Calculated properties

compound, symmetry, system, theory, ionization potential [eV]
MgZnO2, C2/m, "(010) surface, 7.5 Å film", HSEsol, 5.64